Task: estimate the PBEsol on HSE06 geometries result for interstitial O (charge -2; 0.6 Å into the amorphous SiO2 from the interface at the C face (000-1) of 4H-SiC; nearest its centre are O at 0.0 Å, C at 1.4 Å and Si at 1.7 Å) in a stack of nitrided SiO₂/4H-SiC (polar faces) (remark: atoms' shifts narrowly missed their lab check; one small model of the interface; a lower structure may be missing).
Answer: defect-induced initial-state Si 2p binding-energy shift for one atom 2.7 Å from the defect center (higher-valued of 2 site types at that distance) -0.86 eV, initial-state shift in the 1s binding energy of one oxygen atom caused by the defect centered 2.8 Å away -1.70 eV, initial-state shift in the 1s binding energy of one nitrogen atom caused by the defect centered 3.0 Å away -0.83 eV, initial-state shift in the 1s binding energy of one oxygen atom caused by the defect centered 3.1 Å away -1.00 eV, initial-state shift in the 1s binding energy of one carbon atom caused by the defect centered 3.1 Å away -0.73 eV and change in O 1s binding energy on introducing the defect (initial-state model, single atom, lower in value of 2 kinds of site 3.2 Å from the defect centre) -2.01 eV

Task: estimate the PBEsol on HSE06 geometries result for a Si dangling bond (backed by three Si, a centre of the Pb family) (charge -1; 0.7 Å into the Si from the interface; nearest its centre are Si at 0.0 Å, Si at 2.3 Å and Si at 2.3 Å) in a stack of SiO₂ on (001) silicon under 1.5% in-plane biaxial compression (remark: atoms' shifts narrowly missed their lab check; one small model of the interface).
Answer: initial-state shift in the 2p binding energy of one silicon atom caused by the defect centered 0.0 Å away -1.04 eV, change in Si 2p binding energy on introducing the defect (initial-state model, single atom, lower in value of 2 kinds of site 2.3 Å from the defect centre) -0.60 eV, defect-induced initial-state Si 2p binding-energy shift for one atom 2.3 Å from the defect center (higher-valued of 2 site types at that distance) -0.48 eV, initial-state shift in the 2p binding energy of one silicon atom caused by the defect centered 2.4 Å away -0.46 eV, initial-state shift in the 1s binding energy of one oxygen atom caused by the defect centered 3.1 Å away -0.54 eV and initial-state shift in the 1s binding energy of one oxygen atom caused by the defect centered 3.4 Å away -0.33 eV

Task: estimate the PBEsol on HSE06 geometries result for interstitial H (charge 0; spin moment 1 μB; 0.2 Å into the Si from the Si/SiO2 interface at the channel's upper face; nearest its centre are H at 0.0 Å, Si at 1.5 Å and Si at 2.4 Å) in a stack of (001) silicon with HfO₂ over an interlayer of SiO₂ (remark: atoms' shifts narrowly missed their lab check; one small model of the interface).
Answer: change in Si 2p binding energy on introducing the defect (initial-state model, single atom, lower in value of 2 kinds of site 4.2 Å from the defect centre) -0.16 eV and defect-induced initial-state Si 2p binding-energy shift for one atom 4.2 Å from the defect center (higher-valued of 2 site types at that distance) 0.05 eV